First-principles data

1. hydroxylated α-cristobalite SiO2(101) with 4.9 single silanols per nm², etch step (*O)2SiF2 + HF(g) + HF(g) → (*O)SiF3 + *OH + HF(g) (HF breaking the Si-O back bond, with a second HF as the proton's relay; once the site has reacted with 1 HF), periodic surface cell, 1.63 nm² in area: ωB97M-V//r2SCAN+rVV10 (remark: not checked against measurements) total co-adsorption energy of the two molecules in the initial state, negative for binding -1.23 eV, net reaction energy including product desorption, relative to the separated reactants -0.33 eV, energy of the separated products relative to the separated reactants, at the most favourable site found -0.43 eV, E(adsorbed products) − E(separated reactants) -0.81 eV, reaction energy of the product desorption step 0.47 eV